{"formula": "HF/TFA (150 °C, 15000 Pa)", "xc": "B3LYP-D3(BJ)", "remark": "the pressure is the additive's, beside 1,000 Pa of HF", "helper's saddle-point energy on nitride [eV]": -0.45, "transition-state energy E_TS for the additive-assisted reaction on oxide [eV]": 0.26}
{"formula": "HF with O=C(O)C(F)F as an additive (temperature 220 °C, pressure 10000 Pa)", "xc": "PBE-D3", "remark": "the pressure is the additive's, beside 1,000 Pa of HF", "helper's saddle-point energy on nitride [eV]": -0.59, "fractional contribution of the additive to the nitride etch rate": 0.95, "transition-state energy E_TS for the additive-assisted reaction on oxide [eV]": 0.01, "decimal logarithm of the rate of nitride etching in nm per minute": 0.64, "log (base 10) of the selectivity factor for nitride": 4.59}
{"formula": "HF with O=C(O)C(F)Cl, 245 °C, 20000 Pa", "xc": "B3LYP-D3(BJ)", "remark": "the pressure is the additive's, beside 1,000 Pa of HF", "helper's saddle-point energy on nitride [eV]": -0.42, "transition-state energy E_TS for the additive-assisted reaction on oxide [eV]": 0.21}